First-principles data

Si(100)-(2×1), with one H on each dimer atom, etch step (*Si)2(*SiH)SiF + HF(g) + H2O(g) → (*Si)2SiF2 + *SiH2 + H2O(g) (HF breaking the Si-Si dimer bond, with H2O as the proton's relay), 1.18 nm² cell
functional: ωB97M-V//r2SCAN+rVV10
remark: not checked against measurements
ΔEco-ads of the two molecules prior to reaction (negative means binding): -0.86 eV

amorphous Si3N4 surface terminated with 4.3 NH2 and 4.3 NH per nm², etch step (*N)SiF3 + HF(g) + H2O(g) → *NH + H2O(g) + SiF4(g) (HF breaking the last Si-N back bond, with H2O as the proton's relay; once the site has reacted with 2 HF; the site also has a dative bond to *NH2), at the Si that starts bonded to F at 1.61, F at 1.61, F at 1.63, N at 1.72 and N at 2.15 Å, whose 1.72 Å bond breaks, 1.16 nm² cell
functional: r2SCAN+rVV10
remark: not checked against measurements; one patch of a glass that a learned potential made; one site of one small amorphous model; the surface is metastable, as it has a lower form
pre-reaction coadsorption energy of the two molecules (negative values indicate binding): -1.36 eV